DFT results

compound & space group & system & theory & result \\
\hline
AgMo & Cmmm & (100) plane strained biaxially by -1% & r2SCAN meta-GGA & electronic density of states near the Fermi level (within about 0.2 eV) 0.696 states/eV per atom; average Fermi velocity 5.693 10⁵ m/s; energy relative to the unstrained structure 0.451 meV per atom; avg. in-plane stress (+ = tension) -0.286 GPa \\
Li$_{2}$PdPtZn$_{4}$ & R$\bar{3}$m & under uniaxial strain of -1% in the [11$\bar{2}$0] direction & DFT-LDA & electronic density of states near the Fermi level (within about 0.2 eV) 0.296 states/eV per atom; energy relative to the unstrained structure 0.195 meV per atom; stress along the uniaxial loading direction (positive for tension) -0.471 GPa \\